Compound  Space group  System  Method  Remark  Result
amorphous InGaZnO4  -  Ga atom (bonded to 4 O; 3.48 Å from the defect) at interstitial H (charge -1; as H on metal; nearest metals Ga at 1.5 Å, Zn at 2.3 Å, Ga at 2.5 Å, Ga at 2.9 Å and Zn at 3.0 Å)  r²SCAN  such values missed their lab check; a learned potential made the glass; the structure isn't a minimum in HSE06; usually not the lowest form at this charge  quadrupole coupling C_Q of ⁷¹Ga -12.0 MHz; field-gradient asymmetry η 0.55
methylated amorphous SiO₂ with 2.8 Si-CH₃/nm² and 1.4 OH/nm² (model of SiOCH)  -  bis(cyclopentadienyl)ruthenium adsorbed on a full inhibitor layer of bis(dimethylamino)dimethylsilane (bound by SiMe2(NMe2)2 + H* → SiC4H12N* + C2H7N; 0.7 per nm²), cell footprint 1.45 nm²  transition-state theory on optB88-vdW//r²SCAN+rVV10  not checked against measurements; one patch of a glass that a learned potential made; the slab may have a lower form; with estimated vibrations  Arrhenius activation energy of molecular desorption (250 °C) 0.70 eV; log10 of the rate constant of molecular desorption in s⁻¹ (150 °C) 7.9; log10 of the rate constant of molecular desorption in s⁻¹ (250 °C) 9.5; log10 of the rate constant of molecular desorption in s⁻¹ (350 °C) 10.6
Si dangling bond with two Ge back bonds and one O back bond near the interface between a HfO₂/SiO₂ stack and Si₀.₇₅Ge₀.₂₅(001) strained to the Si lattice constant  -  0.4 Å into the Si0.75Ge0.25 from interface 4, the lower (001) face of Si0.75Ge0.25 against SiO2, total charge 0, reaction: Si• + H2 → Si-H + H  RPBE  one path at one site in one model; the released atom ends up bonded, not free; the same calculation in HSE06 missed its lab check  forward barrier 1.05 eV
gas-phase dissociative electron attachment e⁻ + Ta(NEt)Cl3 → TaCl3⁻ + NEt  -  -  r²SCAN-D4//ωB97X-D3(BJ)  not checked against measurements; a ground state's spin is unsure  thermochemical threshold energy at 0 K 4.75 eV
an intermediate of the gas-phase ligand exchange Ti(N(CH3)2)4 + BH3 → TiH(N(CH3)2)3 + BH2N(CH3)2  -  singlet, with both the old and the new bonds  ωB97X-D3(BJ)  -  B-N distance (bond that the reaction forms) 1.55 Å; B-N Mayer bond order (bond that the reaction forms) 0.86
lithium tantalate  No. 161  decohesion between adjacent (11-20) planes, LiNbO3-type structure, a cut that shares one atomic plane's atoms between the two sides, with Li and Ta outermost on both sides  HSE06 on r²SCAN geometries  not checked against measurements; may depend on the slab's thickness; the slab may have begun to change phase, so it may depend on the thickness  relaxed work of separation (both faces together, in the 1×1 cell) 2.57 J/m²
B4 zinc oxide  -  nearest-neighbor S(O)–Ag(Zn) pair, charge +3, atom: S with 2 O at 1.62 Å, 1 Ag at 2.32 Å and 1 Zn at 2.71 Å, part of the defect  r²SCAN  -  Bader charge of S (ground state) 1.22 e
baddeleyite-type hafnium oxide  -  nearest-neighbor Mg(Hf)–C(O) pair, C1-symmetric defect at the 3-fold O site, q = +1  HSE06 at r²SCAN's lattice  -  mean distance from C to 2 O neighbours (for the defect's C) 1.414 Å
LiPtGa₂  No. 225  r2SCAN lattice parameters and atomic positions  HSE06 + Boltzmann transport with a constant mean free path  the same calculation in r2SCAN missed its lab check  ordinary weak-field Hall coefficient at 295 K (negative if electron-like) 2.44 ×10⁻¹⁰ m³/C
a-InGaZnO (In:Ga:Zn = 2:1:1)  -  H atom (neighbours Zn at 1.68 Å (which has 3 O), Ga at 1.70 Å (4 O); nearest O at 2.44 and 2.52 Å; H at 1.94 Å) at an O vacancy holding two H (charge +1; as two H on metals; the missing O was bonded to 1 In, 1 Ga and 1 Zn; nearest metals Zn at 1.7 Å, Ga at 2.0 Å, In at 2.3 Å, Ga at 2.8 Å and Zn at 3.6 Å)  r²SCAN  a learned potential made the glass; the structure isn't a minimum in HSE06; this form is never the stable one in HSE06  net s spin on the atom (in its PAW sphere) 0.098 electrons
benzotriazole adsorbed on β-Si3N4(0001) with 6.0 F and 6.0 NH per nm²  -  coverage 0.67 per nm², intact  HSE06-D3//r²SCAN+rVV10  not checked against measurements  adsorption energy (negative if bound) -0.72 eV
reaction Sc(Me-amd)2* + H* → Sc(Me-amd)* + HMe-amd* on Al/Sc-terminated Al3Sc(111)  -  HMe-amd: N,N'-dimethylacetamidine, Me-amd: N,N'-dimethylacetamidinate  rev-vdW-DF2  -  Sc-N distance in the transition state (breaking bond) 4.11 Å; N-H distance in the transition state (forming bond) 1.31 Å; magnitude of the transition state's imaginary frequency (rigid slab) 1058 cm-1; net Bader charge on the adsorbate in the transition state -0.24 e; zero-point correction to the forward barrier -0.03 eV